DFT results

Within PBEsol, tetragonal CdAgAsS4 (I-4) is found to have a mean electron mass of 0.28 m_e.
Within GAM, trigonal IrKO2 (P-3m1) is found to have a mean electron mass of 1.11 m_e.
InSbSeTe2 (R3m) was studied in TASK, where its mean electron mass equals 0.24 m_e.
monoclinic C4H5ClN2O4 (P21/c) (at 3 GPa) was studied in r2SCAN+D3(BJ) (remark: doubtful: the result may have an error that comes from the set-up or the analysis), where its mean electron mass equals 3.37 m_e.
C4H5N3O2 (P1) (+1% uniaxial strain along [010]) was studied in LDA (remark: doubtful), where its mean electron mass equals 2.85 m_e.
CuAgAl2S3Te (Cm) was studied in PBEsol+D3(BJ), where its mean electron mass equals 0.19 m_e.
trigonal HfSrSb2O8 (P-3m1) was studied in AM05, where its mean electron mass equals 0.41 m_e.
Within PBEsol, GdNbO4 (I41/a) (remark: doubtful) is found to have a mean electron mass of 6.06 m_e.